compound & symmetry & system & functional & remark & result \\
\hline
Cu2HfIn & Fm-3m & (001) top surface, current in that plane and perpendicular to [110], single crystal with fully diffuse surfaces & r²SCAN + a Boltzmann size-effect model & not checked against measurements; its bulk resistivity comes from a calculation that missed its lab check & resistivity of a 5 nm wide square wire at 295 K 40.5 micro-ohm cm; resistivity of a 10 nm wide square wire at 295 K 25.8 micro-ohm cm; resistivity of a 20 nm wide square wire at 295 K 18.8 micro-ohm cm \\
isolated neutral N–Cu atom pair & - & lowest electronic state found, classical scattering by the repulsive part of the potential, by centre-of-mass energy & scalar-relativistic PBE0 & not checked against measurements & momentum-transport cross section for collisions at 100 eV 2.01 Å²; momentum-transport cross section for collisions at 300 eV 1.14 Å²; momentum-transport cross section for collisions at 1000 eV 0.567 Å²; momentum-transport cross section for collisions at 3000 eV 0.243 Å² \\
fluorinated monoclinic HfO2(-111), with 18.3 F per nm² & - & O atom (bonded to Mo) of intact adsorbed MoO2Cl2, coverage 0.76 per nm² & HSE06 ΔSCF on r²SCAN+rVV10 geometries & its lab check passed, but had no case like this; the surface is metastable, as it has a lower form; a bond of the surface opens & O 1s core-electron binding energy (CEBE) from the adsorbate-free substrate's vacuum level on a scale anchored to one measured line 538.69 eV; O 1s CLS relative to the substrate component 0.74 eV \\
Cu(110) with adsorbed AlCl3 and no other surface species or termination layer & - & coverage 0.93 per nm², intact & rev-vdW-DF2 & - & shortest Al-Cu bond length between adsorbate and surface 2.54 Å \\
amorphous WO3 with 4.1 OH per nm² (a model of tungsten's native oxide) & - & reaction HfCp(OMe)3 → Hf(C5H5)(OMe)2* + OMe* (HfCp(OMe)3 = (cyclopentadienyl)trimethoxohafnium), 1.46 nm² cell & r²SCAN+rVV10 & one patch of a glass that a learned potential made; other bonds change too & Hf–O separation at the saddle point for the bond that forms 2.19 Å; O–W separation at the saddle point for the bond that forms 1.92 Å; Hf–O separation at the saddle point for the bond that breaks 2.74 Å; lower bound on the magnitude of the imaginary vibrational frequency at the transition state 48 cm-1 \\
electron-impact ion-pair formation of Zn⁺ and Cl⁻ from gas-phase ZnCl & - & - & CCSD(T)//ωB97X-D3(BJ) & not checked against measurements & thermodynamic threshold energy at 0 K 7.96 eV \\
Ta(NMe2)5 adsorbed on β-Si3N4(0001) with 6.0 OH and 6.0 NH per nm² & - & coverage 0.67 per nm², intact & r²SCAN+rVV10 & the surface is metastable, as it has a lower form; at best metastable, as a reacted form is lower in r2SCAN+rVV10 & net Bader charge of the adsorbate 0.13 e; adsorption-induced vacuum level shift -1.14 eV \\
tantalum nitride & #225 & randomly distributed Cl_N substitutional defects, 5.8 per 100 lattice sites, or 12% of the N sites & LDA on PBEsol geometries & the perfect host distorts too; the lattice partly rebuilt itself on relaxing; a cell changed shape, which a film might not allow & density of states at the Fermi level 0.31 states/(eV atom) \\